crystal; symmetry; system; method; remark; result
hcp Ru(0001) / 1 atomic plane of rock-salt TiN(001) / hcp Ru(0001) junction; -; listed from the bottom up, matched at 16:11:16 surface cells, strained by up to 2.1%, each crystal's close-packed rows turned from the last one's by 4° then 4°; r2SCAN + Landauer transport; "this method missed its lab check on sharp joins of pure metals; an idealized interface; a layer is distorted or partly rebuilt; a lower structure may exist"; "RA product 1.41 fΩ m²; average probability of electron reflection 70.4 %; conductance per area from the Landauer formula 0.5006 ×10¹⁵ S/m²"
electron-impact ion-pair formation from gas-phase SOF giving SF⁺ and O⁻; -; -; r2SCAN-D4//ωB97X-D3(BJ); not checked against measurements; thermochemical threshold at 0 K 14.14 eV
gas-phase reaction GaEt3(SMe2) → GaEt3 + Me2S; -; -; ωB97M-V//PBE0-D3(BJ); this method missed its lab check; "bond dissociation energy at 298 K (as an enthalpy) 56.9 kJ/mol; Gibbs energy change on reaction at 298 K and 1 bar 8 kJ/mol; Gibbs energy change on reaction at 500 K and 1 bar -26 kJ/mol; Gibbs energy change on reaction at 700 K and 1 bar -58 kJ/mol"
Al2Ca; Fd-3m; Ca on Al's site paired with one Al vacancy; DFT-r2SCAN; this method missed its lab check on diffusion in compounds; effective E_f of the defect in stoichiometric material at 300 °C 3.04 eV
NH2 adsorbed on fluorinated monoclinic ZrO2(-111), with 18.0 F per nm²; -; coverage 0.75 per nm², intact; RPBE-D3//r2SCAN+rVV10; "not checked against measurements; the surface is metastable, as it has a lower form"; adsorption energy, negative when adsorption is favourable -0.75 eV
Er-doped zinc-blende GaN (16.7% of cations replaced); -; stress-free, one quasi-random Ga40Er8N48 cell; HSE06 on r2SCAN+rVV10 geometries; "not checked against measurements; 4f levels left out"; "valence-band-edge shift from the wurtzite phase, referenced to the anions -0.07 eV; shift of the conduction band minimum from its wurtzite-phase value, referenced to the anions -0.14 eV"
a Si dangling bond (backed by two Si and one O) near the interface of HfO2 on Si(001); -; 0.5 Å into the Si from interface 1, the upper (001) face of Si against HfO2, Fermi level at the VBM of Si, against H2 molecules; DFT-r2SCAN; "one site in one model; not checked against measurements"; "defect formation energy at charge +1, measured from the H-passivated configuration of the site 1.30 eV; defect formation energy at charge 0, measured from the H-passivated configuration of the site 1.29 eV; defect formation energy at charge -1, measured from the H-passivated configuration of the site 2.07 eV"
CH2CC adspecies on the Si termination of NbSi2(10-12); -; -; rev-vdW-DF2; -; "smallest bond length between C of the adsorbate and Si of the surface 1.89 angstrom; smallest bond length between C of the adsorbate and Nb of the surface 2.30 angstrom; smallest bond length between H of the adsorbate and Nb of the surface 2.21 angstrom; d_max(C-C) within the adsorbate 1.44 angstrom; d_max(C-H) within the adsorbate 1.13 angstrom"
monoclinic (P21/c) ZrO2 with S on 3.12% of the anion sites; -; stress-free, Zr32O62S2 cell; DFT-PBEsol; -; "one third of the trace of the static dielectric tensor at fixed strain 22.1; lowest eigenvalue of the clamped static dielectric tensor 18.0; intermediate principal static dielectric constant (strain-clamped) 23.0; highest principal static relative permittivity at constant strain 25.3"
gas-phase reaction NiCp(NO) → NiCp + NO; -; -; rev-vdW-DF2//PBE0-D3(BJ); not checked against measurements; enthalpy change for the reaction at 298 K 402.5 kJ/mol
isolated neutral P–Ir diatomic system; -; lowest electronic state found, head-on collision, by centre-of-mass energy; scalar-relativistic MP2; "not checked against measurements; lacks spin-orbit coupling, which matters here"; "r_min(E = 1 eV) 1.563 angstrom; r_min(E = 3 eV) 1.523 angstrom; r_min(E = 10 eV) 1.422 angstrom; r_min(E = 30 eV) 1.265 angstrom; r_min(E = 100 eV) 1.039 angstrom; r_min(E = 300 eV) 0.815 angstrom"
Al(C2H5)2Cl adsorbed on Al/Sc-terminated Al3Sc(111); -; -; r2SCAN+rVV10//rev-vdW-DF2; the same calculation in rev-vdW-DF2 missed its lab check on binding energies; "adsorption Gibbs free energy ΔG_ads(T, p) at T = 200 °C and p = 10 Pa, harmonic approximation -0.40 eV; adsorption Gibbs free energy ΔG_ads(T, p) at T = 300 °C and p = 10 Pa, harmonic approximation -0.12 eV; adsorption Gibbs free energy ΔG_ads(T, p) at T = 400 °C and p = 10 Pa, harmonic approximation 0.15 eV"
the reaction MoH2Cp2* → MoH2(cyclo[CCHCHCHCH])(Cp)* + H* on Mo(110) precovered with 11.4 H per nm²; -; 1.75 nm² cell; harmonic transition-state theory on r2SCAN+rVV10//rev-vdW-DF2; "the same calculation in rev-vdW-DF2 missed its lab check on clean surfaces' barriers; the barrier may be far too high, as the path may not begin at the reactant's lowest pose; may be too fast, as any rise to the separated fragments isn't counted"; log10(reaction probability per collision from the gas) at 300 °C, site blocking by the layer ignored 0.0
Al3 Ir1; No. 194; randomly distributed substitutional Al on Ir sites, 6.2 per 100 lattice sites, or 25% of the Ir sites, atoms at rest, averaged over directions; PBEsol + Kubo-Greenwood; "not checked against measurements; over 15% unsure, as the sampled cells differ; the perfect host distorts too; the lattice partly rebuilt itself on relaxing; a cell changed shape, which a film might not allow"; "electrical resistivity in the T → 0 limit 126 μΩ·cm; residual resistivity per unit defect concentration 20 μΩ cm per % of sites"
gas-phase dissociative electron attachment e⁻ + TaCl4(dmp) → TaCl4 + dmp⁻; -; dmp: 3-dimethylaminopropyl; ωB97M-V//ωB97X-D3(BJ); not checked against measurements; thermochemical threshold at 0 K 3.17 eV
Ruddlesden-Popper Sr2TiO4 with 2 Zr for Ti in 4 formula units; -; lowest arrangement found, stress-free, space group P21/c; HSE06 on r2SCAN+rVV10 geometries; not checked against measurements; calculated band gap 4.1 eV